* AlGaN3Y (P3m1): GW (G0W0 from LDA) calculated smallest direct gap 2.824 eV
* half-Heusler TiCoSb (F-43m), +2.4% uniaxial strain along [110]: GW (G0W0 from PBE) calculated smallest direct gap 1.984 eV
* Mg2ZnO3 (P-3m1), +2.4% biaxial strain in the (0001) plane: PBE0@PBE calculated smallest direct gap 5.381 eV
* HfSi5C6 (P3m1): HSE calculated smallest direct gap 2.065 eV
* Ca2HfO6Sn (Fm-3m), in the Sr2HfSnO6 lattice: HSE06@PBE calculated smallest direct gap 5.203 eV
* 2H-CSi (P63mc), starting from the wurtzite structure: GGA-PBEsol calculated smallest direct gap 3.848 eV [measured: CSi (3C, F-43m): smallest direct gap = 5.8 eV (X5v-X1c critical point transition, assigned with band calculation, reflectivity)]
* GeO8Si2Ti (P3m1), at a pressure of 5 GPa: HSEsol calculated smallest direct gap 6.364 eV
* NaCl-type CaSe, uniaxial [111] strain of +2.4%, laterally clamped: TASK calculated smallest direct gap 4.294 eV [measured: unstrained CaSe (NaCl type, Fm-3m): smallest direct gap = 4.9 eV (single crystal, 2 K, direct gap at X point)]